Calculated properties

At the r²SCAN level, ZnRh₅Mg₂Si₂ [P4/mbm] shows a width of the hyperbolic region of 0.00 eV and an average interband contribution to Im(ε) in the 800–2500 nm range of 37. At the r²SCAN level, Sn₂AgCa₈ [C2/m] shows a width of the hyperbolic region of 0.00 eV and an average interband contribution to Im(ε) in the 800–2500 nm range of 26. According to r²SCAN, AuPt₂Y₃ [P4/mmm] has a width of the hyperbolic region of 0.00 eV and an average interband contribution to Im(ε) in the 800–2500 nm range of 17. According to r²SCAN, InZn₄Ca₅ [P4/mmm] has a width of the hyperbolic region of 0.00 eV and an average interband contribution to Im(ε) in the 800–2500 nm range of 10. According to r²SCAN, Ag₅Mg₁₂La₂ [R3̄m] has a width of the hyperbolic region of 0.00 eV and an average interband contribution to Im(ε) in the 800–2500 nm range of 48. According to r²SCAN, InNi₉Si₂ [P4/mmm] has a width of the hyperbolic region of 0.00 eV and an average interband contribution to Im(ε) in the 800–2500 nm range of 62. At the r²SCAN level, Ga₁₃Ag₂ [R3̄m] shows a width of the hyperbolic region of 0.00 eV and an average interband contribution to Im(ε) in the 800–2500 nm range of 66. According to r²SCAN, Al₂Ag₄Mg₃ [C2/m] has a width of the hyperbolic region of 0.00 eV and an average interband contribution to Im(ε) in the 800–2500 nm range of 46. According to r2SCAN+rVV10, IrNi₂Te₆ [P3̄1m] has a width of the hyperbolic region of 0.00 eV and an average interband contribution to Im(ε) in the 800–2500 nm range of 31. At the r²SCAN level, Al₂ZnPd₄La [R3̄m] shows a width of the hyperbolic region of 0.00 eV and an average interband contribution to Im(ε) in the 800–2500 nm range of 48. According to r2SCAN+rVV10, MgBi2 [P4/nmm] has a width of the hyperbolic region of 1.49 eV and an average interband contribution to Im(ε) in the 800–2500 nm range of 56. According to r²SCAN, Au₂PtMg₅ [Pbam] has a width of the hyperbolic region of 0.00 eV and an average interband contribution to Im(ε) in the 800–2500 nm range of 53.